DFT results

| compound | symmetry | case | functional | result |
|---|---|---|---|---|
| Ti<sub>3</sub>TaMo<sub>8</sub> | No. 71 | W<sub>Mo</sub> (next to 4 Mo, 1 Ta and 3 Ti), substituted fraction x = 1/24 | r²SCAN+rVV10 | mean density of states in a window of roughly ±0.4 eV centred on E<sub>F</sub> 0.735 states/eV per atom |
| CrMnO<sub>2</sub>F<sub>2</sub> | No. 65 | - | r²SCAN | mean density of states in a window of roughly ±0.4 eV centred on E<sub>F</sub> 0.115 states/eV per atom; spin polarization near the Fermi level 100 %; highest spin magnetic moment among all atomic sites 3.482 μ_B |
| iridium oxide | No. 205 | Ge<sub>O</sub>, substituted fraction x = 1/32 | EV93 | mean density of states in a window of roughly ±0.4 eV centred on E<sub>F</sub> 0.614 states/eV per atom |
| Ti<sub>6</sub>Ge<sub>2</sub>Si | No. 157 | - | HSE | mean density of states in a window of roughly ±0.4 eV centred on E<sub>F</sub> 0.442 states/eV per atom |